- Cs2MgI4 (space group I4/mmm): HSE03 calculated smallest direct gap 3.580 eV, hole conductivity effective mass (directional harmonic mean) 0.929 m₀
- palladium selenite (PdSeO₃) (space group C2/m), 2D form, layer count 3: DFT-HSE06 calculated smallest direct gap 2.240 eV, hole conductivity effective mass (directional harmonic mean) 1.743 m₀